Computed values

1. melt-quenched amorphous InGaZnO4 (quench rate 270 K/ps), O atom (bonded to 1 In, 2 Ga and 1 Zn; 2.83 Å from the defect) at an O vacancy holding one H (charge -1; as H on metal; the missing O was bonded to 2 In and 1 Ga; nearest metals Zn at 1.5 Å, In at 1.9 Å, Zn at 2.1 Å, Zn at 2.6 Å and Ga at 3.0 Å): LAK on r2SCAN geometries (remark: such values missed their lab check; a learned potential made the glass; metals trap two of the electrons, and in HSE06 such forms are almost never as stable as charge +1; includes a lasting rearrangement of the glass) ¹⁷O quadrupolar coupling constant C_Q -2.94 MHz
2. gas-phase reaction Mo(NMe2)6 → MoH(NMe2)5 + MeN=CH2: ωB97M-V (remark: not checked against measurements) enthalpy of activation, ΔH‡, at T = 298 K for one step 223.0 kJ mol⁻¹, single-step Gibbs free energy barrier at 298 K and 1 bar 225 kJ mol⁻¹, single-step Gibbs free energy barrier at 500 K and 1 bar 225 kJ mol⁻¹, single-step Gibbs free energy barrier at 700 K and 1 bar 225 kJ mol⁻¹, entropy of activation at 298 K and 1 bar (one step) -6 J/(mol K)
3. ferroelectric lithium metaniobate in R3c, interstitial ruthenium: HSE06 hybrid DFT (remark: a lower state may be missing; the guest may have taken a host atom's site; this method missed its lab check on levels) no-phonon line energy for hole trapping by the defect in charge state +3 2.67 eV, E_rel (h⁺ capture at q = +3) 1.15 eV, mean phonon energy Eph for capture of a hole by the +3 charge state 68 meV, lower bound to the Huang-Rhys S factor for hole capture at a centre in charge state +3 17.0, classical activation barrier to radiationless hole capture at a centre of charge +3 0.51 eV, photoluminescence peak energy for radiative recombination of a valence-band hole with the defect in charge state +3 1.53 eV
4. Si:Al (Fd-3m, [Al] = 7.7×10²⁰ cm⁻³, 1.56% of Si sites), neutral dopants in a periodic supercell, undoped r2SCAN lattice parameters, without SOC: TASK on r2SCAN geometries (remark: not checked against measurements) Fermi level position below the valence band maximum of the undoped host at the same hole concentration with a jellium background 0.290 eV
5. gas-phase reaction HfCl3(OiPr) → HfCl3 + OiPr: a collision-limit estimate on PBE0-D3(BJ) (remark: not checked against measurements) log₁₀ of the upper-bound high-pressure-limit rate coefficient in s⁻¹ at 200 °C -37.2, log₁₀ of the upper-bound high-pressure-limit rate coefficient in s⁻¹ at 300 °C -27.4, log₁₀ of the upper-bound high-pressure-limit rate coefficient in s⁻¹ at 400 °C -20.6
6. amorphous In-Ga oxide (In:Ga = 1:5), O atom (bonded to 2 In and 1 Ga; 2.66 Å from the defect) at interstitial H (charge -1; as a hydroxyl; nearest metals Ga at 2.5 Å, In at 2.5 Å, Ga at 2.5 Å, Ga at 2.8 Å and In at 2.9 Å): HSE06 on r2SCAN geometries (remark: such values missed their lab check; a learned potential made the glass; metals trap two of the electrons, and in HSE06 such forms are almost never as stable as charge +1) ¹⁷O quadrupolar coupling constant C_Q 6.35 MHz
7. β-trisilicon tetranitride, tantalum incorporated on the silicon sublattice, total magnetization (μB): 0 for q = -1, 1 for q = -2: DD-r2SCAN (remark: the spin is unsure) total mass-weighted distortion ΔQ (-1/-2) 1.84 amu^½ Å, maximum ionic displacement between the -1 and -2 charge states 0.18 angstrom
8. clean (100)-oriented TiN surface, S atom (bonded to H and C, and to Ti of the surface) of intact adsorbed PhSH, surface coverage 0.86 nm⁻²: RPBE ΔSCF on r2SCAN+rVV10 geometries (remark: not checked against measurements) core-level S 2p3/2 binding-energy shift (relative to S bonded to H and C in gaseous PhSH, after adding the adsorbate-free surface's work function) -2.30 eV
9. Co + Cd system (two neutral atoms in free space), energies in the center-of-mass system, collision at zero impact parameter, lowest state found: scalar-relativistic ωB97M-V (remark: not checked against measurements) distance of closest approach r0 at E = 1 eV 2.123 angstrom, distance of closest approach r0 at E = 3 eV 1.909 angstrom, distance of closest approach r0 at E = 10 eV 1.637 angstrom, distance of closest approach r0 at E = 30 eV 1.377 angstrom, distance of closest approach r0 at E = 100 eV 1.089 angstrom, distance of closest approach r0 at E = 300 eV 0.837 angstrom
10. Rh(110) with one top-layer Rh atom replaced by Ta: rev-vdW-DF2 (remark: this method missed its lab check on pure metals) Ta_Rh defect formation energy with chemical potentials from solid Ta and solid Rh -1.72 eV, segregation energy relative to the equivalent site 5.2 Å below the surface (negative if this site is favored) 0.39 eV
11. HfF4(100) carrying one additional HfF4 formula unit, reaction Hf* + F* + C2H6(g) → Hf(C2H5)* + HF(g) at the added Hf atom (originally bonded to 6 F), lateral cell area of 1.52 nm²: RPBE//r2SCAN+rVV10 (remark: not checked against measurements) ΔE of ligand uptake 2.46 eV
12. Rh(cyclo[CCHCHCHCH])(CO)2 adsorbed on Al/Rh-terminated RhAl(110): rev-vdW-DF2 d_C–O of the adsorbed species 1.18 angstrom